Simulation summary

| Crystal | Space group | System | Method | Result |
|---|---|---|---|---|
| hexagonal InN | - | +1.5% biaxial strain parallel to (10-10), zero out-of-plane strain | PBEsol | strain energy per atom 6.093 meV/atom; average of the two in-plane principal stresses (tension taken as positive) 4.302 GPa |
| PdPtTe2 | P-3m1, #164 | +1.2% [1-100] uniaxial strain | PBEsol | density of states N(E) averaged over approximately EF ± 0.2 eV 0.509 states/eV per atom; strain energy per atom 0.517 meV/atom; applied uniaxial stress (σ > 0 for tension) 0.692 GPa |